DFT results

PBEsol predicts that MnFe2CuGe2 (P3m1) has a volume of 12.0 Å³ per atom.